InGaZnO₄ (amorphous, low density, 5.24 g/cm³), O atom (neighbours Ga at 1.91 Å (which has 4 O), Zn at 2.04 Å (4 O), In at 2.19 Å (6 O), In at 2.34 Å (4 O); 2.81 Å from the defect) at an O vacancy (charge +1; the missing O was bonded to 1 In, 1 Ga and 2 Zn; nearest metals In at 1.9 Å, Zn at 2.3 Å, Zn at 2.4 Å, Ga at 2.7 Å and Zn at 3.6 Å) by HSE06 on r2SCAN geometries (remark: not checked against measurements; a learned potential made the glass; this form is never the stable one in HSE06) → ¹⁷O a_iso -109 MHz, smallest-magnitude principal value of the ¹⁷O hyperfine tensor -100 MHz, intermediate-magnitude principal value of the ¹⁷O hyperfine tensor -100 MHz, ¹⁷O HFC tensor principal value of greatest magnitude -127 MHz